- Na2ZrSb2Se6 (C2/m, monoclinic): r2SCAN+rVV10 shifted to the HSE06 gap refractive index at 589 nm normal to the ab plane 3.06, RI at 589 nm (along b) 4.81, n_a(589 nm) 5.08
- C6H7ClO4S (P212121): r2SCAN+rVV10 shifted to the HSE06 gap n_a(589 nm) 1.62, RI at 589 nm (along b) 1.67, real part of the refractive index for E ∥ c at 589 nm 1.75
- Fr3H2Cl (P-3m1, trigonal): r2SCAN+rVV10 shifted to the HSE06 gap n(E ⊥ c) at 589 nm 1.77, real part of the refractive index for E ∥ c at 589 nm 1.78
- Cu2ZnSnS4 (copper zinc tin sulfide) (I-42m, tetragonal): r2SCAN shifted to the HSE06 gap n(E ⊥ c) at 589 nm 2.97, real part of the refractive index for E ∥ c at 589 nm 3.14; vs measured: Cu2ZnSnS4 (I-4): refractive index = 1.912 (at 193.7 nm, 300 K, spectroscopic ellipsometry), refractive index = 2.715 (at 400 nm, 300 K, spectroscopic ellipsometry)
- HfVAt6 (P-31m, trigonal): r2SCAN+rVV10 shifted to the HSE06 gap n(E ⊥ c) at 589 nm 2.53, real part of the refractive index for E ∥ c at 589 nm 3.15
- NaLuP2Se6 (P-31c, trigonal): r2SCAN+rVV10 shifted to the HSE06 gap n(E ⊥ c) at 589 nm 2.78, real part of the refractive index for E ∥ c at 589 nm 2.48
- C8H12CuN4O6V2 (P21/c): r2SCAN+rVV10 shifted to the HSE06 gap n(589 nm) at 24° from c 1.82, RI at 589 nm (along b) 1.86, refractive index at 589 nm in a direction 54° from the a axis 1.99
- NaAg2UCl8 (sodium silver uranium chloride) (P-1, triclinic): r2SCAN+U shifted to the HSE06 gap refractive index at 589 nm in a direction 56° from the a axis 1.59, RI at 589 nm (vibration direction 35° from b) 1.90, refractive index at 589 nm in a direction 36° from the a axis 2.16
- BaYCl5 (barium yttrium chloride) (C2/c, monoclinic): r2SCAN+rVV10 shifted to the HSE06 gap n(589 nm) at 34° from c 1.75, RI at 589 nm (along b) 1.78, refractive index at 589 nm in a direction 55° from the a axis 1.80
- BaAgInTe3 (barium silver indium telluride) (P21/m, monoclinic): r2SCAN+rVV10 shifted to the HSE06 gap refractive index at 589 nm in a direction 29° from the a axis 3.19, RI at 589 nm (along b) 3.25, n(589 nm) at 21° from c 3.30
- Mg2NCl (R-3m, rhombohedral): r2SCAN shifted to the HSE06 gap n(E ⊥ c) at 589 nm 2.02, real part of the refractive index for E ∥ c at 589 nm 2.14
- C13H11NOS (P21, monoclinic): r2SCAN+rVV10 shifted to the HSE06 gap n(589 nm) at 41° from c 1.78, RI at 589 nm (along b) 1.90, refractive index at 589 nm in a direction 35° from the a axis 1.95
- KNpCl6 (potassium neptunium chloride) (R-3, rhombohedral): r2SCAN+rVV10 shifted to the HSE06 gap n(E ⊥ c) at 589 nm 1.95, real part of the refractive index for E ∥ c at 589 nm 2.00
- (NH4)2CdNi(SCN)6 (P21/c, monoclinic): r2SCAN+rVV10 shifted to the HSE06 gap RI at 589 nm (along b) 1.84, n(589 nm) at 13° from c 1.86, refractive index at 589 nm in a direction 19° from the a axis 2.01
- NaV4O8 (sodium vanadium oxide) (Cm, monoclinic): r2SCAN+U shifted to the HSE06 gap n(589 nm) at 58° from c 2.02, RI at 589 nm (along b) 2.37, refractive index at 589 nm in a direction 15° from the a axis 3.07
- KPb2F5 (potassium lead fluoride) (Cmcm, orthorhombic): r2SCAN shifted to the HSE06 gap n_a(589 nm) 1.62, RI at 589 nm (along b) 1.61, real part of the refractive index for E ∥ c at 589 nm 1.61